Computed values

| Formula | Space group | System | Method | Remark | Site spin magnetisation (Voronoi-cell integration) [electrons] |
|---|---|---|---|---|---|
| diamond cubic Si | Fd-3m | vacancy of Si next to a vacancy of Si, charge -1, spin 1/2, about Cs symmetry, nucleus: Si with 4 Si at 2.36 to 2.37 Å, 3.9 Å from the atom with the most spin, mean of 2 alike | r2SCAN on HSE06 geometries | the ground state is unsure; may not be the lowest state of this charge; may be spin-contaminated; not the lowest state that a search found | 0.027 |
| β-Si3N4 | P63/m | As on N's site, charge +1, spin 1/2, on the N site with 3 Si at a mean 1.73 Å, about C3h symmetry, nucleus: Si with 4 N at 1.72 to 1.74 Å, 3.98 Å from the atom with the most spin, mean of 6 alike | r2SCAN on HSE06 geometries | this charge is never the stable one | 0.000 |